First-principles data

[r2SCAN+rVV10] C₁₃H₁₀F₂N₂O₃ (No. 2): formation energy relative to the convex hull = 263 meV/atom, cohesion energy = 5.16 eV per atom, crystallographic density Dx = 1.60 g/cm^3